{"compound": "a free-standing (101) film of 3 cation layers cut from tetragonal (P42/nmc) ZrO2", "system": "indexed on a 3.6 × 3.6 × 5.2 Å cell, bare", "method": "one-shot HSE06 on r²SCAN+rVV10 orbitals and geometries", "remark": "not checked against measurements; the k-mesh can miss a band edge", "electron affinity measured from the bulk EC to the mean of the two surface vacuum levels [eV]": 2.52}